Simulation summary

According to DFT-PBE, monoclinic ordered Ge0.75Si0.25 [C2/m] (-3% biaxial strain in the (001) plane) has a calculated band gap of 0.00 eV.